Computed values

compound & symmetry & case & theory & remark & result \\
\hline
CuAl$_2$ & I4/mcm, tetragonal & Cu-site Ru (RuCu), rich limits set by the pure elements or spontaneous vacancies, ignoring other compounds & r²SCAN & not checked against measurements & defect formation energy of dissolved Ru, Cu-rich chemical potentials, bulk Ru reference -0.89 eV; defect formation energy of dissolved Ru, Al-rich chemical potentials, bulk Ru reference -1.37 eV \\
Rb$_3$Au$_7$ & Cmmm, orthorhombic & r2SCAN structure, axes a < c < b & LAK + Boltzmann transport with a constant mean free path & the same calculation in r2SCAN missed its lab check; so anisotropic that a polycrystal's value can lie far from the mean & effective carrier density derived from the magnitude of the averaged Hall coefficient at 295 K 5.69 ×10²² cm⁻³; Hall mobility at 295 K normalized to a 1 nm mean free path 0.310 cm²/Vs \\